First-principles data

| Crystal | Method | Remark | Result |
|---|---|---|---|
| amorphous GeSiSbTe (atomic ratio Ge:Si:Sb:Te = 6:23:6:65) | r²SCAN | a learned potential made the glass | ε_s 14.5 |
| amorphous Y–Al–O–N (32.3 at.% Y, 8.6 at.% Al, 55 at.% O and 4.1 at.% N) | r²SCAN | a learned potential made the glass | ε_s 18.1 |
| amorphous Nb–Al–Te–O (11.1 at.% Nb, 2.2 at.% Al, 18.5 at.% Te and 68.2 at.% O) | r2SCAN+rVV10 | a learned potential made the glass | mass per unit volume 4.966 g/cc; Young's modulus 53.1 GPa; mean coordination of the cations 4.66; average bond distance 1.950 angstrom; formation energy per atom -1.90 eV/atom |
| amorphous Si–Mg–O–N (30.8 at.% Si, 8.7 at.% Mg, 41.2 at.% O and 19.4 at.% N) | HSE | a learned potential made the glass | calculated energy gap including band tails 4.32 eV |
| amorphous La63Si37 oxide | r²SCAN | a learned potential made the glass | formation energy per atom -3.454 eV/atom |
| amorphous Si53Ca27Ti20 oxide | r2SCAN with HSE06's shift | a learned potential made the glass | calculated Tauc bandgap E_g 4.72 eV; n(633 nm) 1.725 |
| amorphous Al86Hf14 oxide | r2SCAN+rVV10 | a learned potential made the glass | mass per unit volume 4.347 g/cc; Young's modulus 164 GPa; mean coordination of the cations 4.89; average bond distance 1.866 angstrom; formation energy per atom -3.30 eV/atom |
| amorphous Si–Al–Ca–O (20 at.% Si, 12.2 at.% Al, 4.8 at.% Ca and 63 at.% O) | r2SCAN+rVV10 | a learned potential made the glass | mass per unit volume 2.514 g/cc; Young's modulus 74.9 GPa; mean coordination of the cations 4.33; average bond distance 1.826 angstrom; formation energy per atom -3.10 eV/atom |
| amorphous Si–Al–Ca–Ge–O (22.4 at.% Si, 6 at.% Al, 3.6 at.% Ca, 3.6 at.% Ge and 64.5 at.% O) | r²SCAN | a learned potential made the glass | ε_s 5.70 |
| amorphous Hf–La–Al–O–N (17.3 at.% Hf, 12.5 at.% La, 10.5 at.% Al, 41.2 at.% O and 18.5 at.% N) | r2SCAN with HSE06's shift | a learned potential made the glass | calculated Tauc bandgap E_g 3.74 eV; n(633 nm) 2.185 |
| amorphous SiNO (atomic ratio Si:N:O = 52:38:10, mass density 2.454 g cm⁻³) | r2SCAN+rVV10 | a learned potential made the glass | Young's modulus 149 GPa; average bond distance 1.870 angstrom; formation energy per atom -1.01 eV/atom; P -3.9 GPa |
| amorphous Ta–Ge–Ti–O (16.5 at.% Ta, 8 at.% Ge, 6.1 at.% Ti and 69.4 at.% O) | r2SCAN with HSE06's shift | a learned potential made the glass | calculated Tauc bandgap E_g 4.54 eV; n(633 nm) 2.068 |